Simulation summary

crystal; symmetry; method; V/N [Å^3/atom]
BeHg3TeS3; Amm2, no. 38; mBEEF; 25.0
ordered Sr0.5Ca0.5MoO4; I-4, no. 82; rVV10+U; 14.0
NaYTl2Cl6; R-3, no. 148; HSE; 30.3
Y3Sn3Ge; Cmcm, no. 63; PET-MAD-S 1.6 (machine-learned potential); 26.3
Mg2TiAu3; P4/mmm, no. 123; GGA-PBEsol; 17.1
LaPtAuSi2; P4/nmm, no. 129; r²SCAN; 18.9
RhPt2B; Pmmn, no. 59; GGA-PBEsol; 12.8
Sr2Cu; C2/m, no. 12; r²SCAN; 38.8